DFT results

At the DFT-PBE level, trigonal InN3Sc2 (P-3m1) (+1% (0001) biaxial strain) shows an energy relative to the unstrained cell of 2.901 meV/atom and a mean in-plane stress, positive in tension of 4.223 GPa.
According to PET-OMat-S (machine-learned potential), ZnCd3O4 (P-43m) (+0.5% biaxial strain in the (111) plane) has an energy relative to the unstrained cell of 0.357 meV/atom and a mean in-plane stress, positive in tension of 0.749 GPa.